r2SCAN+D4 gives AsPSb4 (Cm, No. 8) (remark: doubtful: it includes the strain energy of another functional's geometry) an energy relative to the composition-weighted average of AsP5 and AsSb5 in their Cm forms of 21.40 meV/atom.
r2SCAN+D3(BJ) predicts that AsP2Sb3 (Cm, No. 8) (remark: doubtful) has an energy relative to the composition-weighted average of AsP5 and AsSb5 in their Cm forms of 34.93 meV/atom.